We ran r2SCAN+U+rVV10 shifted to the HSE06 gap on MnZrBr$_{6}$ (space group P-31c) and found that its static refractive index n(0) is 2.05, its clamped-ion dielectric permittivity ε(∞) is 4.21, its refractive index at a wavelength of 589 nm is 2.15, its Δn(λ → ∞) is 0.034, its birefringence Δn at 589 nm is 0.043 and its Abbe value is 14.
When KCd$_{2}$GaO$_{4}$ (space group I-42m) is calculated with r2SCAN shifted to the HSE06 gap, the static refractive index n(0) is 1.94, the clamped-ion dielectric permittivity ε(∞) is 3.76, the refractive index at a wavelength of 589 nm is 2.04, the Δn(λ → ∞) is 0.068, the birefringence Δn at 589 nm is 0.032 and the threshold energy for direct absorption of 1 per micrometer is 2.44 eV.
When Ac$_{2}$H$_{2}$SeS (space group P-3m1) is calculated with r2SCAN shifted to the HSE06 gap, the static refractive index n(0) is 2.44, the clamped-ion dielectric permittivity ε(∞) is 5.95, the refractive index at a wavelength of 589 nm is 2.56, the Δn(λ → ∞) is 0.031, the birefringence Δn at 589 nm is 0.032 and the Abbe value is 17.
When Zn$_{2}$GeF$_{6}$ (space group P-31m) is calculated with r2SCAN shifted to the HSE06 gap, the static refractive index n(0) is 1.66, the clamped-ion dielectric permittivity ε(∞) is 2.77, the refractive index at a wavelength of 589 nm is 1.69, the Δn(λ → ∞) is 0.007, the birefringence Δn at 589 nm is 0.005 and the Abbe value is 34.
When BaAu$_{2}$F$_{12}$ (space group P-4m2) is calculated with r2SCAN+rVV10 shifted to the HSE06 gap, the static refractive index n(0) is 1.69, the clamped-ion dielectric permittivity ε(∞) is 2.86, the refractive index at a wavelength of 589 nm is 1.73, the Δn(λ → ∞) is 0.001, the birefringence Δn at 589 nm is 0.002 and the Abbe value is 24.
When SrAgBiSe3 (space group P21/m) is calculated with r2SCAN shifted to the HSE06 gap + spin-orbit coupling, the static refractive index n(0) is 3.16, the clamped-ion dielectric permittivity ε(∞) is 10.0, the refractive index at a wavelength of 589 nm is 3.93, the Δn(λ → ∞) is 0.145, the birefringence Δn at 589 nm is 0.258 and the threshold energy for direct absorption of 1 per micrometer is 1.38 eV.
When C$_{11}$H$_{14}$ClNO (space group P-1) is calculated with r2SCAN+rVV10 shifted to the HSE06 gap, the static refractive index n(0) is 1.73, the clamped-ion dielectric permittivity ε(∞) is 3.00, the refractive index at a wavelength of 589 nm is 1.77, the Δn(λ → ∞) is 0.314, the birefringence Δn at 589 nm is 0.357 and the Abbe value is 26.
We ran r2SCAN shifted to the HSE06 gap on RbBa$_{2}$PuO$_{6}$ (space group P2$_{1}$/c) and found that its static refractive index n(0) is 2.01, its clamped-ion dielectric permittivity ε(∞) is 4.04, its refractive index at a wavelength of 589 nm is 2.09, its Δn(λ → ∞) is 0.031, its birefringence Δn at 589 nm is 0.031 and its Abbe value is 15.